First-principles data

Formula; Case; Method; Remark; Core-electron binding energy shift ΔCEBE of Zn 2p from the Zn mean in the defect-free film [eV]
amorphous In-Zn oxide (In:Zn = 1:5); "Zn atom (with a share of the trapped electrons; neighbours O at 1.94, 1.98 and 1.99 Å; nearest metal In at 2.72 Å; 2.77 Å from the defect) at interstitial H (charge -1; as a hydroxyl; nearest metals Zn at 2.4 Å, Zn at 2.4 Å, Zn at 2.6 Å, Zn at 2.8 Å and In at 2.9 Å)"; HSE06 ΔSCF on r2SCAN geometries; "not checked against measurements; a learned potential made the glass; it may ionize in a larger cell; metals trap two of the electrons, and in HSE06 such forms are almost never as stable as charge +1; without the cell's charged background, about 0.2 eV higher per unit of positive charge"; -0.40